DFT results

Task: estimate the r²SCAN+rVV10 result for rhombohedral Pt33Te31 (#160) (spin-paired calculation).
Answer: average volume per atom 22.5 Å3/atom

Task: estimate the r²SCAN result for a (0001) slab of rhombohedral Bi2HgIr9Sn8 (#166).
Answer: work function φ 4.17 eV

Q: What does r²SCAN give for orthorhombic LaOsRuSi2 (#67)?
A: The average volume per atom is 17.9 Å3/atom.

Q: What does HSE give for BiSc3O6 (Ia-3)?
A: The enthalpy of formation is -2.98 eV/atom.

Q: What does r²SCAN give for orthorhombic Al2BaGeZr12 (#63)?
A: The calculated electronic band gap is 0.00 eV.

Task: estimate the G0W0 with spin-orbit coupling result for SeS (P3221).
Answer: calculated electronic band gap 2.98 eV

Task: estimate the r²SCAN, against HSE06's band edges result for the point defect H_i in orthorhombic AgK2Sb (#63).
Answer: donor transition level below the conduction band minimum 0.70 eV, acceptor transition level relative to the valence band maximum 0.99 eV, depth of the defect's deepest level from the nearer band edge 0.70 eV and E_f(H_i⁺, EF = E_VBM) 0.60 eV

Q: What does r²SCAN give for rhombohedral B16Hg2Ta3V6 (#166)?
A: The ρ is 9.32 g/cc, the energy above the convex hull of competing phases is 83 meV atom⁻¹, the crystal binding energy relative to isolated atoms is 6.28 eV/atom and the Fermi-level density of states is 0.38 per eV per atom.